Calculated properties

compound	symmetry	system	experiment	theory	remark	result
InGa3Se4	P3m1	-	-	optB86b-vdW	-	m_h* (harmonic average over directions) 0.156 m_e
cubic perovskite SrSnO3	-	-	-	DFT-PBEsol	doubtful	m_h* (harmonic average over directions) 0.972 m_e
HfSi5N8	Pm, #6	-	-	DFT-PBE	-	m_h* (harmonic average over directions) 1.189 m_e
InAlN2	P3m1, #156	-	-	r2SCAN+D3(BJ)	-	m_h* (harmonic average over directions) 0.495 m_e
GaB3N3P	P3m1, #156	-	-	PBE+D3(BJ)	doubtful: the gap is so narrow that the bands may be inverted	m_h* (harmonic average over directions) 0.484 m_e
CsLiSe2	P63/mmc, #194	-	-	DFT (LDA)	-	m_h* (harmonic average over directions) 0.973 m_e
orthorhombic MgSiN2	Pna21, #33	-	-	mBJ	-	m_h* (harmonic average over directions) 1.671 m_e
Sn2SO3	R-3m, #166	-	-	DFT-r2SCAN	doubtful	m_h* (harmonic average over directions) 5.819 m_e
Hf4CoIr3Sb4	P-43m, #215	-3% axial strain in the [111] direction	-	DFT-PBEsol	-	m_h* (harmonic average over directions) 0.338 m_e; strain energy 12.28 meV atom⁻¹; σ (uniaxial, tension positive) -6.586 GPa
Al3Nb3N8	Pm	-	-	rev-vdW-DF2	-	m_h* (harmonic average over directions) 1.267 m_e
Ba2TiSnO6	P4/mmm	+1.2% uniaxial strain along [001]	-	DFT-r2SCAN	-	m_h* (harmonic average over directions) 1.472 m_e; strain energy 1.457 meV atom⁻¹; σ (uniaxial, tension positive) 2.854 GPa
LaCuOSe	P4/nmm, #129	biaxial ε_∥ = -0.5%, (110) plane	LaCuOSe (P4/nmm): hole mass = 1.6 m_e (1.7e+21 carriers per cm³, 298 K, Mg-doped, degenerate p-type, epitaxial film, free-carrier absorption)	AM05	-	m_h* (harmonic average over directions) 0.563 m_e; strain energy 0.370 meV atom⁻¹; average in-plane normal stress (+ tensile, − compressive) -0.683 GPa
CaAl2TiO6	P4/mmm, #123	-	-	DFT-r2SCAN	-	m_h* (harmonic average over directions) 0.644 m_e
GaAlN2	Pmn21, #31	biaxial ε_∥ = +1.5%, (100) plane	-	DFT-PBEsol	-	m_h* (harmonic average over directions) 0.578 m_e; strain energy 5.921 meV atom⁻¹; average in-plane normal stress (+ tensile, − compressive) 5.848 GPa
KLaZr2O6	Amm2, #38	-	-	DFT-PBE	-	m_h* (harmonic average over directions) 1.458 m_e
wurtzite CdS	P63mc	-	hole mass = 0.8 m_e (300 K)	DFT-PBEsol	-	m_h* (harmonic average over directions) 0.323 m_e
NaPSe2	C2/m, #12	-	-	DFT-PBE	-	m_h* (harmonic average over directions) 1.498 m_e
InAl3O6	Cm	-	-	DFT-r2SCAN	doubtful	m_h* (harmonic average over directions) 1.742 m_e
AlB6N7	Fmm2, #42	-	-	PBE+D3(BJ)	-	m_h* (harmonic average over directions) 1.149 m_e
Sn3SiO8	Pmmm, #47	-	-	BLYP	-	m_h* (harmonic average over directions) 1.853 m_e
K2Be2AsSb	P-6m2, #187	-	-	LDA (VWN)	-	m_h* (harmonic average over directions) 0.309 m_e
TiGeSi2N4O2	P1, #1	-	-	DFT-PBE	doubtful	m_h* (harmonic average over directions) 2.810 m_e
InGaS2	P63mc	+3% biaxial strain in the (0001) plane, other dimensions held	-	PBE+D3(BJ)	-	m_h* (harmonic average over directions) 0.265 m_e; strain energy 13.48 meV atom⁻¹; average in-plane normal stress (+ tensile, − compressive) 2.955 GPa
SnSiS4	P-4m2	-	-	DFT (LDA)	-	m_h* (harmonic average over directions) 1.101 m_e; G_Hill 19.32 GPa; modulus of elasticity (Hill average) 49.53 GPa; C11 148.9 GPa; C12 0.68 GPa
SnGeO4	Pmn21, #31	-	-	DFT-PBEsol	-	m_h* (harmonic average over directions) 1.432 m_e
Sc3In2N5	R-3m	-2.4% uniaxial strain along [0001]	-	DFT-PBEsol	-	m_h* (harmonic average over directions) 0.574 m_e; strain energy 7.189 meV atom⁻¹; σ (uniaxial, tension positive) -7.896 GPa
InGa2AlO6	Cm, #8	biaxial ε_∥ = -1%, (010) plane	-	DFT-PBE	doubtful	m_h* (harmonic average over directions) 1.855 m_e
Cd2Sc2InGaO8	C2/m	-	-	SCAN	doubtful	m_h* (harmonic average over directions) 1.609 m_e
CsAgF2	R-3m	-	-	DFT (LDA)	-	m_h* (harmonic average over directions) 1.931 m_e
SbBN2	R3, #146	-	-	PBE+D3(BJ)	doubtful	m_h* (harmonic average over directions) 3.247 m_e
Cd4SeTe3	R3m, #160	-	-	DFT-PBEsol	-	m_h* (harmonic average over directions) 0.114 m_e
Mg2GeSiN4	P21, #4	-	-	PW91	-	m_h* (harmonic average over directions) 1.620 m_e